formula  space group  system  functional  remark  result
Ru(0001), with a quarter layer of O in hcp hollows (2×2)  -  surface Ru atom (bonded to 9 Ru, and to Cl of the adsorbate; 1.2 Å below the adsorbate-free surface's top heavy atom; one of 2 alike) beside reacted SiMe3Cl (split into C3H9Si (on O) and Cl (on Ru)), coverage 0.99 per nm²  r2SCAN+rVV10  other products may be lower  shortest Ru-Ru bond distance 2.56 Å; longest Ru–Ru bond length 2.75 Å; Ru–Cl(ads) bond length 2.45 Å
alpha-quartz SiO2  P3221  N on O's site next to interstitial Cu, charge +2, spin 1, about C1 symmetry, nucleus: O with 2 Si at 1.63 to 1.67 Å, 3.46 Å from the atom with the most spin  PBEsol on HSE06 geometries  -  ¹⁷O Fermi contact term -10.1 MHz; ¹⁷O anisotropic HFCC A_aniso (A∥ = A_iso + 2A_aniso) -2.98 MHz; ∫(ρ↑ − ρ↓) dV over the atom's Voronoi cell 0.033 electrons
a-Si3N4 with 4.3 NH2 sites and 4.3 NH sites per nm² of surface  -  O atom (in C7H6O; bonded to C, and to Si of the surface) of reacted benzaldehyde (inserted into a surface Si-N bond), adsorbed at an areal density of 0.86/nm²  HSE06 ΔSCF on r2SCAN+rVV10 geometries  its lab check passed, but had no case like this; one small patch, and a learned potential made the glass; the surface is metastable, as it has a lower form; other products may be lower  oxygen 1s ionisation energy referred to the adsorbate-free surface's vacuum level after calibration against a single measured line 536.51 eV
gaseous CI2⁺  -  doublet, cation of: diiodomethylene  ωB97X-D3(BJ)  -  centre-to-ligand C–I distance 1.929 Å; I–C–I angle 141 degrees
a-InGaZnO4 (cooling rate 270 K/ps)  -  In atom (bonded to 5 O; 3.92 Å from the defect) at an O vacancy (charge +2; the missing O was bonded to 2 In and 2 Zn; nearest metals In at 2.2 Å, In at 2.4 Å, Zn at 2.7 Å, Zn at 2.9 Å and Zn at 3.1 Å)  DFT-r2SCAN  such values missed their lab check, which had only other elements; a learned potential made the glass  indium-115 quadrupolar coupling C_Q 224 MHz; EFG asymmetry parameter η 0.87
ionizing electron–SiCl(SH) collision producing SiCl + SH⁺ + 2e in the gas phase  -  -  ωB97M-V//ωB97X-D3(BJ)  not checked against measurements  thermodynamic threshold (T = 0 K) 14.09 eV
[NbO(C3H2O4)(OH)(H2O)2](aq)  -  distorted octahedral, singlet, ligand bound by 2 carboxyl O; ligand, in any protonation state: malonate  ωB97M-V/SMD//B3LYP-D4 with no outer waters  -  highest occupied orbital eigenvalue ε_H -10.313 eV; LUMO energy (may be a diffuse state) 0.256 eV; gas-to-solution transfer energy (continuum solvent model) -202.0 kJ/mol; total dipole μ_tot 14.88 D
a-In–Ga–Zn–O with cation ratio In:Ga:Zn = 2:1:1  -  Ga atom (bonded to 5 O at 1.85 to 1.97 Å), sample 1, generated by quenching, no defect introduced  LAK on r2SCAN geometries  such values missed their lab check; a learned potential made the glass  ⁷¹Ga quadrupolar coupling constant C_Q 7.2 MHz
Mo(110)-(2×1)-O (θ = 1/2, 3-fold hollow sites)  -  C atom (in CO; bonded to O, and to 3 Mo of the surface) of reacted W(CO)6 (split into C5O5W (on Mo and O) and CO (on Mo)), adsorbed at an areal density of 0.89/nm²  r2SCAN on r2SCAN+rVV10 geometries  other products may be lower  Bader atomic charge q(C) in the electronic ground state 0.61 e; QTAIM charge of C in the presence of the core hole, including the hole's charge -0.06 e; adsorbate Bader electron gain in the core-hole state (overstates charge transfer) 1.13
Ge–Ge oxidation in Ge(GeH3)2F–GeH3 (Ge cluster model) by CH3CO3H(aq)  -  3 additional explicit water molecules, 1 M etchant, single-step oxidation  r2SCAN-D4/SMD//B3LYP-D4  this method missed its lab check; ωB97M-V's barriers for Ge and SiGe are far above those from measured etch rates  free energy of activation ΔG_act (25 °C, max. rise from reactants or any prior minimum) 77.5 kJ/mol; log10 of the Eyring rate constant per bond (s⁻¹) at 25 °C and 1 M etchant -0.8
HZO (HfZrO4)  Pc  Fe_Hf, polar orthorhombic phase, Hf and Zr in alternate (001) planes, charge 0, spin 3, about C1 symmetry, nucleus: Zr with 7 O at 2.02 to 2.29 Å, 3.69 Å from the atom with the most spin  PBEsol on HSE06 geometries  hardly checked against measurements for such a metal; a lower, rearranged state exists; not a gapped ground state in this method; the isotropic part lacks core polarization  ⁹¹Zr dipolar hyperfine term T (A∥ = a_iso + 2T) -0.35 MHz
(2×1)-reconstructed Si(100) carrying one H on every dimer atom  -  etch step (*Si)2(*SiH)SiF + HF(g) → (*Si)2SiF2 + *SiH2 (HF breaking the Si-Si dimer bond; biaxially strained by -2%), in-plane supercell area: 1.14 nm2  r2SCAN+rVV10  -  length of the newly formed Si-F bond in the product 1.60 Å; length of the newly formed Si-H bond in the product 1.48 Å
interstitial H at the L1_2 Al3Sc Σ5 (210)[001] symmetric tilt grain boundary  -  solute concentration per unit boundary area: 0.89 nm⁻²  DFT-PBEsol  not checked against measurements  segregation energy relative to the equivalent site in bulk Al3Sc (negative if bound), most stable site -0.46 eV
germanium (Ge)  -  Te_Ge, [defect] = 1×10²⁰ cm⁻³, q = +2, ignoring scattering from mobile carriers  r2SCAN + T-matrix and Boltzmann transport  this method missed its lab check on dopants that give free carriers  lattice thermal conductivity at 300 K with defect scattering from the mass difference only 51.2 W m-1 K-1; phonon thermal conductivity at 300 K with defect-induced force-constant changes but no mass difference 50.0 W m-1 K-1
β-Ga2O3  C2/m  Cr on Ga's site, on the Ga site with 6 O neighbours at a mean 2.00 Å, net spin 2 μB at charge +1 and 3 μB at charge 0  DFT-r2SCAN  such values missed their lab check  emission bandwidth at 0 K for electron capture by a center of charge +1 0.56 eV
substitutional N at the O site in a-InGaZnO with In:Ga:Zn = 1:1:2  -  O site with Ga–O = 1.83 Å and Zn–O = 1.95, 1.97, 2.05 Å before defect formation  DFT-HSE06  a learned potential made the glass; not checked against measurements, and a related check on crystals missed; a single hole may be bound too weakly; one site in one model  transition level ε(1+/0) measured down from the CBM 1.54 eV; transition level ε(0/1-) measured down from the CBM 1.28 eV; transition level ε(1+/0) measured from the VBM 1.03 eV; transition level ε(0/1-) measured from the VBM 1.29 eV
Mo substituting for Al at the Σ3 (112)[1-10] symmetric tilt grain boundary in CsCl-type NiAl  -  2.49 solute atoms per nm²  LAK + Landauer transport  the same calculation in r2SCAN missed its lab check on pure metals' clean boundaries; may not be converged  RA_doped − RA_clean 0.508 fΩ m²; RA product 0.814 fΩ m²; average electron reflection coefficient 46.0 %; area-normalised Landauer conductance, G/A 0.5648 ×10¹⁵ S/m²
the product complex of the gas-phase ligand exchange VOCl3 + AlH3 → VH(O)Cl2 + AlH2Cl  -  singlet  ωB97M-V//ωB97X-D3(BJ)  not checked against measurements  H − H(separated reactants) at 298 K -173.6 kJ/mol
the gas-phase dissociation ZnMeEt → ZnEt + CH3  -  -  CCSD(T)//ωB97X-D3(BJ)  not checked against measurements  BDE at 0 K 3.16 eV
Ni2In3  P-3m1  -  r2SCAN + spin-orbit coupling  not checked against measurements  ħ²ω_p² (Drude, E ∥ a) 30.4 eV²; (ħω_p,c)² 18.4 eV²
fcc Cu(111) / 3 atomic planes of N-terminated rock-salt TiN(111) / hcp Ru(0001) junction  -  lowest layer named first, shared in-plane supercell holding 13:9:12 surface cells, peak strain 2.5%, angle between close-packed rows across the lower interface 14°, across the upper 30°  DFT-r2SCAN  an idealized interface  interplanar separation across the TiN/upper Ru interface 1.57 Å; minimum N-Ru distance at the interface between the TiN and the upper Ru 1.95 Å; minimum Ti-Ru distance at the interface between the TiN and the upper Ru 2.91 Å
In2O3(111) (bixbyite, initially clean) + 20.3 H(ads) per nm²  -  reaction H(g) → H(surface), in-plane supercell area: 1.78 nm2  r2SCAN+rVV10  not checked against measurements; a rebuilt layer, which a real surface needn't reach; electrons probably enter the slab's conduction band, so it's sensitive to the cell and method  mean ΔE_rxn from zero up to this coverage -2.40 eV
CH3F on fluorinated monoclinic HfO2(-111) with 18.3 F/nm²  -  coverage 0.76 × 10¹⁴ cm⁻², molecular state  r2SCAN+rVV10  the surface is metastable, as it has a lower form; a bond of the surface opens  surface deformation energy 0.33 eV; deformation energy of the adsorbate 0.05 eV; adsorbate-surface interaction energy E_int at the adsorbed geometry -1.11 eV; E_ads,nl (nonlocal dispersion part of the adsorption energy) -0.21 eV; change in vibrational zero-point energy (ZPE) due to adsorption 0.06 eV; maximum adsorbate vibrational wavenumber (harmonic approximation) 3199 cm^-1
the reaction H2O* + O* → 2 OH* on Co(0001)  -  -  harmonic transition-state theory on RPBE//rev-vdW-DF2  a lower minimum lies just before the saddle  log10 of the forward rate constant in s⁻¹ at 200 °C, per site at unit coverages 8.8; log10 of the forward rate constant in s⁻¹ at 300 °C, per site at unit coverages 9.4; log10 of the forward rate constant in s⁻¹ at 400 °C, per site at unit coverages 9.7
clean TiN(100) surface  -  O atom (bonded to 2 H, and to Ti of the surface) of intact adsorbed H2O, adsorbed at an areal density of 0.86/nm²  r2SCAN+rVV10  -  internuclear distance of the oxygen-hydrogen bond 0.97 Å; O(adsorbate)-Ti(surface) bond distance 2.29 Å; height relative to the topmost heavy atom of the surface before adsorption 2.2 Å
SiH2Cl2_ad → SiH2Cl_ad + Cl_ad on PtSi (011) (Si-terminated, axes b < a < c)  -  -  r2SCAN+rVV10//rev-vdW-DF2  not checked against measurements  energy of reaction with all species adsorbed separately -1.58 eV
a-In–Ga–Zn–O with cation ratio In:Ga:Zn = 4:2:3  -  O atom (bonded to 2 In and 2 Ga; 2.82 Å from the defect) at an O vacancy holding one H (charge -1; as H on metal; the missing O was bonded to 3 In and 1 Zn; nearest metals In at 2.2 Å, In at 2.2 Å, Zn at 2.3 Å, In at 2.3 Å and Ga at 3.2 Å)  LAK on r2SCAN geometries  such values missed their lab check; a learned potential made the glass; it may ionize in a larger cell; metals trap two of the electrons, and in HSE06 such forms are almost never as stable as charge +1  ¹⁷O NMR quadrupolar coupling parameter C_Q 1.42 MHz
tungsten carbide (WC)  P-6m2  V_W^{×}, Δμ_i ≤ 0 and vacancy E_f ≥ 0 as the only bounds on the rich limits, no limits from other compounds  PBEsol on r2SCAN geometries  not checked against measurements  E_f (W-rich) 6.75 eV; E_f (C-rich) 6.26 eV
bare W(110) surface  -  reaction HfCl4 → HfCl3* + Cl* at a full inhibitor layer of pentanenitrile (bound by BuCN → C5H8N* + ½ H2; 2.7 per nm²), 1.48 nm² periodic slab model  optB88-vdW//r2SCAN+rVV10  not checked against measurements; the top may be a constrained point on the way into the layer  transition-state level, with the zero of energy at the separated reactants -0.31 eV; shift of the transition-state energy by the inhibitor, inhibited less uninhibited surface, each at its best site 2.13 eV
anatase titania  -  In_i, minimum-energy geometry along the jump path  DFT-PBEsol  not checked against measurements  lowest principal value of the force dipole tensor at defect charge q = +3, Fermi level at the top of the valence band (positive when it dilates the crystal) 25.1 eV; intermediate principal double-force moment of the defect (elastic dipole, positive = expansive), charge +3, Fermi level at the top of the valence band 34.5 eV; maximum eigenvalue of the elastic dipole tensor P_ij for q = +3 and E_F = E_VBM (positive = expansive) 35.2 eV
amorphous In-Ga-Zn oxide (In:Ga:Zn = 1:1:4)  -  Zn atom (bonded to 4 O; 2.73 Å from the defect) at interstitial H (charge -1; as H on metal; nearest metals In at 1.8 Å, Ga at 2.4 Å, Zn at 2.6 Å, Zn at 2.7 Å and Ga at 3.3 Å)  DFT-r2SCAN  such values missed their lab check; a learned potential made the glass; usually not the lowest form at this charge  ⁶⁷Zn quadrupole coupling constant (C_Q) 28.0 MHz; EFG asymmetry parameter η 0.35
elementary step *AlF + *H → *Al + *HF on the Al-terminated (100) surface of RuAl  -  -  rev-vdW-DF2  this method puts whole depositions too far uphill  energy of reaction with all species adsorbed separately 1.95 eV